Simulation summary

Within DFT (r2SCAN), WMn2AlB4 in Pmmm, No. 47 is found to have a ΔHf of -0.33 eV atom⁻¹.
FeB2 in R-3m, No. 166 was studied in RPA@r2SCAN, where its ΔHf equals -0.04 eV atom⁻¹.
Within PET-OMat-S (machine-learned potential), WRuCo4 in F-43m, No. 216 is found to have a ΔHf of 0.05 eV atom⁻¹.
ordered NaCdGe0.5Sn0.5 in P-6m2, No. 187 was studied in SevenNet-l3i5 (machine-learned potential), where its ΔHf equals -0.12 eV atom⁻¹.
Within MACE-MPA-0+D3(BJ) (machine-learned potential), Ba3Ga3Si2SbO14 in P321, No. 150 is found to have a ΔHf of -2.68 eV atom⁻¹.
ordered CuGa0.5Al0.5TeSe in C2, No. 5 was studied in SCAN (remark: doubtful: it includes the strain energy of another functional's geometry), where its ΔHf equals -0.45 eV atom⁻¹.
MoNi2Si2 in I4/mmm was studied in WC, where its ΔHf equals -0.41 eV atom⁻¹.
RuCo5 in Cmmm, No. 65 was studied in DFT (r2SCAN), where its ΔHf equals 0.06 eV atom⁻¹.
Within DFT (r2SCAN), ordered Sr2Ir2GaSi0.5Ge0.5 in I4mm, No. 107 is found to have a ΔHf of -0.68 eV atom⁻¹.
Within DFT (r2SCAN), Ti6NiS2 in P-62m, No. 189 is found to have a ΔHf of -0.87 eV atom⁻¹.
Within DFT (LDA), Bi2InSbTe6 in Pm, No. 6 (remark: doubtful: it includes the strain energy of another functional's geometry) is found to have a ΔHf of -0.17 eV atom⁻¹.
Within vdW-DF-cx, C12H10Cl2HgN2O4 in P-1, No. 2 (remark: doubtful: it includes the strain energy of another functional's geometry) is found to have a ΔHf of -0.38 eV atom⁻¹.
Within rSCAN, La2NBi in P4/nmm, No. 129 (remark: doubtful: it includes the strain energy of another functional's geometry) is found to have a ΔHf of -1.52 eV atom⁻¹.
HfTa3Nb3C7 in R3m, No. 160 was studied in SevenNet-0 (machine-learned potential), where its ΔHf equals -0.66 eV atom⁻¹.
Within DFT (LDA), VNiGa in P6_3/mmc, No. 194 is found to have a ΔHf of -0.32 eV atom⁻¹.
Within r2SCAN+rVV10, Mo3NbSe8 in P-6m2, No. 187 (remark: doubtful: it includes the strain energy of another functional's geometry) is found to have a ΔHf of -0.80 eV atom⁻¹.
Rh2Mg2Sn in P-3m1 was studied in PET-OMAD-S (machine-learned potential), where its ΔHf equals -0.44 eV atom⁻¹.
Within mBEEF, ordered Sn0.375Ge0.625 in R3m, No. 160 (remark: doubtful: it includes the strain energy of another functional's geometry) is found to have a ΔHf of 0.10 eV atom⁻¹.
Mg2Sc2Cu in I4/mmm, No. 139 was studied in PET-OMat-S (machine-learned potential), where its ΔHf equals -0.12 eV atom⁻¹.
Within SevenNet-0 (machine-learned potential), CoAuInSb in P2/m is found to have a ΔHf of -0.01 eV atom⁻¹.
Within DFT (PBEsol), PdNi6Au3Sn2 in P-3m1, No. 164 is found to have a ΔHf of -0.10 eV atom⁻¹.
HfPtS3Te in P3m1, No. 156 was studied in PET-OMat-S (machine-learned potential) (remark: doubtful: it includes the strain energy of another functional's geometry), where its ΔHf equals -0.92 eV atom⁻¹.
Within MACE-MPA-0 (machine-learned potential), WIr2 in C2/m, No. 12 is found to have a ΔHf of -0.26 eV atom⁻¹.
PdAgCu3 in C2/c, No. 15 was studied in DFT (r2SCAN), where its ΔHf equals -0.02 eV atom⁻¹.